First-principles data

LDA predicts that the (001) surface of BaIr2 in P4332 (6.7 Å film) (remark: doubtful: it includes the strain energy of another functional's geometry) has a surface energy of 1.87 J m-2. MACE-MPA-0 (machine-learned potential) predicts that N substituting for O in La2Y2Ge2O in I4/mmm (1 in 5) has a substitutional energy of 2.67 eV. GGA-PBEsol gives I$_{\mathrm{Te}}$ (site 1 of 5) in MgCd$_2$ZnTe$_4$ in C2 (1 in 16) (remark: doubtful: it relaxed to a cell whose proportions differ from the given one's by over 8%) a substitutional energy of 0.84 eV. EAM (force field) predicts that Pt5Ni4Cu in P4/mmm has an elastic modulus C$_{44}$ of 86.63 GPa, a Hill-averaged Poisson ratio of 0.377, a v$_L$ (polycrystal) of 4.136 km/s, an isotropic aggregate V$_S$ of 1.838 km/s and a θ$_D$ from elastic constants of 265.0 K. HSE12 gives TiAgIn (100) in C2/m (21.4 Å film) a computed electronic band gap of 0.00 eV. HISS+SOC gives P$_{\mathrm{S}}$ (site 1 of 3) in MoReS$_3$Te in Pm (8.33% P) (remark: doubtful: the cells may differ in a second way, such as a distortion that only some of them made, so their differences needn't come from the stated change) an electronic density of states near the Fermi level (within about 0.4 eV) of 0.167 states/eV per atom. PET-OMat-S (machine-learned potential) gives Mg$_2$PtSn in P6$_3$/mmc an elastic modulus C$_{44}$ of 32.60 GPa, a Hill-averaged Poisson ratio of 0.325, a v$_L$ (polycrystal) of 4.173 km/s, an isotropic aggregate V$_S$ of 2.125 km/s and a θ$_D$ from elastic constants of 261.6 K. r²SCAN gives Mo$_{\mathrm{Ge}}$ in Cr3Si-type V$_3$Ge (1 in 8) an a-axis lattice constant of 4.742 Å, a mean dopant–neighbour distance over the 12 closest atoms of 2.669 Å and a change in average atomic volume of 0.406 %. HSE predicts that BeCdSe$_2$ (100) in Pmn2$_1$ (9.7 Å film) has an average nearest-neighbor distance ⟨d$_{NN}$⟩ of 2.304 Å, a film thickness (nucleus to nucleus) of 8.549 Å and a minimum interatomic distance of 2.157 Å. HSE gives Mg$_3$Lu$_4$Co$_2$ in P2/m a computed electronic band gap of 0.00 eV. r²SCAN gives the (100) face of potassium monophosphide (KP) in P2$_1$2$_1$2$_1$ (6.0 Å film) an electron affinity χ of 1.62 eV. r²SCAN+rVV10 gives Pt$_{\mathrm{Ni}}$ in CaNi$_2$O$_5$ in Pmmn (1 in 8) (remark: doubtful: it includes the strain energy of another functional's geometry) a substitutional energy of 2.26 eV. PET-OMat-S (machine-learned potential) gives the (001) surface of Tl2RuCl2Br4 in C2/m (17.5 Å film) a surface energy of 0.04 J m-2. HSE03 predicts that MgY$_2$S$_3$ (100) in I4/mmm (7.6 Å film) (remark: doubtful: it includes the strain energy of another functional's geometry) has a surface energy of 1.05 J m-2. DD-RSH-CAM predicts that Pb$_{\mathrm{Ge}}$ in alpha-cristobalite germanium dioxide in P4$_1$2$_1$2 (1 in 8) has a computed max. energy gap near E$_F$ of 6.947 eV and a computed HOMO-LUMO gap of 6.947 eV. In the lab, undoped GeO2 (rutile, P42/mnm) shows an optical gap of 5.35 eV (direct-allowed transition). r²SCAN predicts that V$_{\mathrm{O}}^{0}$ (next to 2 Mo and 1 Nb) in NbMoO$_4$ in I$\bar{4}$m2 (30-atom cell) has a mean outward displacement of first-shell atoms from the defect site of -0.010 Å and a largest host-atom relaxation distance of 0.173 Å.